First-principles data

the aqueous equilibrium [MoO4]²⁻ + C4H6O5 ⇌ [MoO2(C4H3O5)(OH)]²⁻ + H2O, ligand, in any protonation state: L-malate
functional: ωB97M-V/SMD//B3LYP-D4 with no outer waters
remark: not checked against measurements, and ωB97M-V/SMD's mean absolute error on binding constants is 8.1 log units
base-10 logarithm of the equilibrium constant at 25 °C: 10.6
standard reaction free energy ΔG° at 25 °C: -60.8 kJ mol⁻¹

an isolated pair of neutral Mn and Cd atoms, lowest electronic state found, head-on collision, by centre-of-mass energy
functional: scalar-relativistic CCSD(T)
remark: not checked against measurements
closest-approach distance at 1000 eV: 0.607 Å
closest-approach distance at 3000 eV: 0.429 Å